Calculated properties

compound	space group	system	functional	remark	specific surface energy [J/m2]
CdGe2Tb2	P4/mbm	(211) surface plane	r2SCAN	-	1.1
B2C2Mo3Zr	Amm2	(001) surface plane	r2SCAN	-	2.2
Sb2SnZn2	C2/m	(20-1) surface plane	r2SCAN+rVV10	-	0.6
dimolybdenum pentoxide (Mo2O5)	C2/m	(001) surface plane	r2SCAN+U	-	0.2
CuIr6Ta7	P4/mmm	(107) surface plane	r2SCAN	perhaps lowered by a distortion	2.4
boron nitride (BN)	F-43m	(331) surface plane	r2SCAN	may be polar	4.0
CoGeMn2	I-4m2	(101) surface plane	r2SCAN	-	1.8
Al2HfOs4Ta	P4/mmm	(103) surface plane	r2SCAN	-	3.2
Mn6OsTc	P-6m2	(20-21) surface plane, spin-unpolarized	PBEsol	-	3.4
CuGaS3Zn	P2_1	(101) surface plane	r2SCAN	-	0.4
B3NO3	Cm	(010) surface plane	r2SCAN	-	1.4
B2Mn3Y	P6/mmm	(30-31) surface plane	r2SCAN	-	2.1
B2BeFe5	I4/mcm	(101) surface plane	r2SCAN	-	2.9
Cl6Cs2CuGa	Fm-3m	(211) surface plane	r2SCAN	perhaps lowered by a distortion	0.1
LiScTe2	P-3m1	(01-13) surface	r2SCAN+rVV10	-	0.5
BN2Sc	I-42d	(114) surface plane	r2SCAN	-	0.8